Task: estimate the GGA-PBEsol result for Te substituting for I in BaH4O2I2 [C2/c] (1 in 8).
Answer: net spin moment of the cell 1 μB and largest spin moment on one atom 0.346 μB

Task: estimate the GGA-PBEsol result for the point defect I_{Te} in RbK₂TeH [P4/mmm] (1 in 8) (remark: doubtful).
Answer: net spin moment of the cell 0.250 μB and largest spin moment on one atom 0.010 μB

Task: estimate the vdW-DF result for the point defect Ni_{V} in MgVO₃ [Cmcm] (1 in 6) (remark: doubtful: the moment doesn't fit the electron count, so bands are partly filled on this k-mesh).
Answer: net spin moment of the cell 6.527 μB and largest spin moment on one atom 1.738 μB

Q: What does GGA-PBEsol give for the point defect Hᵢ (q = 0) in cryolite-type sodium hexafluoroferrate (40-atom cell)?
A: The net spin moment of the cell is 19 μB and the largest spin moment on one atom is 3.967 μB.

Task: estimate the SCAN0 result for Sn substituting for Bi in Cs2Sr2AsBi [P4mm] (1 in 4).
Answer: net spin moment of the cell 1 μB and largest spin moment on one atom 0.274 μB

Q: What does N12 give for the point defect W_{Ga} in SC16 gallium arsenide (1 in 16) (remark: doubtful)?
A: The net spin moment of the cell is 0.482 μB and the largest spin moment on one atom is 0.325 μB.

Task: estimate the optPBE-vdW result for the point defect S_{O} (3-fold site) in MgNi₄O₈ [R3̄m] (1 in 16) (remark: not the ground state).
Answer: net spin moment of the cell 3.963 μB and largest spin moment on one atom 1.561 μB

Task: estimate the r²SCAN result for Sb substituting for Se in zinc-blende MgSe [F-43m] (1 in 27).
Answer: net spin moment of the cell 1 μB and largest spin moment on one atom 0.349 μB

Q: What does SCAN+rVV10 give for the point defect V_{Br} (q = 0) in Rb₂MgCl₂Br₂ [I4/mmm] (35-atom cell)?
A: The net spin moment of the cell is 1 μB and the largest spin moment on one atom is 0.069 μB.

Q: What does r²SCAN give for the point defect V_{O} (q = 0) (next to 2 Mn and 2 Nb) in Nb₆Mn₃O₁₁ [P3̄m1] (40-atom cell) (remark: not the ground state)?
A: The net spin moment of the cell is 30 μB and the largest spin moment on one atom is 4.359 μB.

Q: What does r2SCAN+D3(BJ) give for the point defect As_{Ga} (q = 0) (site 1 of 5) in Ga₅AlAs₂Sb₄ [Pmm2] (24-atom cell)?
A: The net spin moment of the cell is 0.000 μB and the largest spin moment on one atom is 0.000 μB.

Q: What does GGA-PBEsol give for the point defect Fe_{Mg} in LiNbO3-type magnesium titanate (1 in 8)?
A: The net spin moment of the cell is 4 μB and the largest spin moment on one atom is 3.482 μB.

Task: estimate the LDA result for the point defect Bi_{Cd} in AgCuCdSiSe₄ [I4̄] (1 in 4) (remark: doubtful).
Answer: net spin moment of the cell 0.148 μB and largest spin moment on one atom 0.033 μB

Task: estimate the rSCAN result for a neutral vanadium antisite on the copper site in sulvanite-type copper vanadium selenide (32-atom cell).
Answer: net spin moment of the cell 4 μB and largest spin moment on one atom 2.063 μB

Q: What does optB88-vdW give for the point defect Ge_{N} (5-fold site) in K₂BC₃N₃ [Fdd2] (1 in 12)?
A: The net spin moment of the cell is 1 μB and the largest spin moment on one atom is 0.346 μB.

Q: What does r2SCAN+D3(BJ)-ATM give for the point defect Te_{I} in Cu₂HgBr₃I [P1] (1 in 5)?
A: The net spin moment of the cell is 0.957 μB and the largest spin moment on one atom is 0.159 μB.

Task: estimate the r²SCAN result for the point defect Cr_{Cu} in cuprite (cuprous oxide) (1 in 16).
Answer: net spin moment of the cell 5 μB and largest spin moment on one atom 3.968 μB

Q: What does r2SCAN+rVV10 give for the point defect Sn_{V} in palmierite-type strontium orthovanadate (25% Sn)?
A: The net spin moment of the cell is 1 μB.

Task: estimate the optB88-vdW+U result for the point defect Oᵢ (q = 0) in potassium chromium disulfide (KCrS₂) [R3m] (28-atom cell).
Answer: net spin moment of the cell 21 μB and largest spin moment on one atom 3.152 μB

Q: What does GGA-PBEsol give for the point defect In_{Sn} in strontium orthostannate (Sr₂SnO₄) [Cmce] (1 in 4)?
A: The net spin moment of the cell is 1 μB and the largest spin moment on one atom is 0.154 μB.

Task: estimate the PBEsol+SOC result for the point defect In_{Bi} (q = 0) in InBiO₄ [P2/c] (24-atom cell).
Answer: net spin moment of the cell 2 μB, largest spin moment on one atom 0.517 μB and largest orbital moment on one atom, in size 0.001 μB

Task: estimate the LDA result for the point defect V_{Zr} (q = 0) in SnZrCl₆ [R3̄] (32-atom cell) (remark: doubtful).
Answer: net spin moment of the cell 0.432 μB and largest spin moment on one atom 0.099 μB

Q: What does BEEF-vdW give for the point defect Ag_{Hg} in Rb₂K₂HgP₂ [R3̄m] (1 in 4)?
A: The net spin moment of the cell is 1 μB and the largest spin moment on one atom is 0.145 μB.

Q: What does GGA-PBEsol give for the point defect Pd_{Lu} in M-fergusonite lutetium niobate (1 in 4)?
A: The net spin moment of the cell is 1 μB and the largest spin moment on one atom is 0.523 μB.

Task: estimate the r2SCAN+rVV10 result for Si substituting for As in InGa3P3As [R3m] (1 in 4) (remark: doubtful: the moment doesn't fit the electron count, so bands are partly filled on this k-mesh).
Answer: net spin moment of the cell 0.556 μB and largest spin moment on one atom 0.116 μB

Q: What does PBEsol+D3 give for the point defect Bi_{Mg} in ordered Mg₀.₂₅Cd₀.₇₅S₀.₅Se₀.₅ [R3m] (1 in 4) (remark: doubtful: the moment doesn't fit the electron count, so bands are partly filled on this k-mesh)?
A: The net spin moment of the cell is 0.778 μB and the largest spin moment on one atom is 0.414 μB.

Task: estimate the r²SCAN result for the point defect Co_{Ru} in RuRh₂Pd [P4/mmm] (1 in 8) (remark: doubtful).
Answer: net spin moment of the cell 3.038 μB

Task: estimate the GGA-PBEsol result for the point defect V_{Ge} (q = 0) in In₂GeSiO₇ [Cm] (44-atom cell).
Answer: net spin moment of the cell 4 μB and largest spin moment on one atom 1.025 μB

Q: What does SCAN give for the point defect Lu_{Nb} in B-niobium pentoxide (1 in 8)?
A: The net spin moment of the cell is 2 μB and the largest spin moment on one atom is 0.657 μB.

Task: estimate the LDA result for Bi substituting for Si (site 3 of 6) in Sn3GeSi6 [Cm] (1 in 18) (remark: doubtful).
Answer: net spin moment of the cell 0.145 μB and largest spin moment on one atom 0.035 μB

Q: What does GGA-PBEsol give for the point defect Li_{Na} (site 1 of 2) in sodium manganese silicate (Na₂MnSiO₄) [Pc] (1 in 8)?
A: The net spin moment of the cell is 20 μB and the largest spin moment on one atom is 4.046 μB.

Q: What does GGA-PBEsol give for the point defect V_{Al} (q = 0) (14-fold site) in LuFe₄Al₈ [I4/mmm] (26-atom cell) (remark: doubtful)?
A: The net spin moment of the cell is 10.08 μB.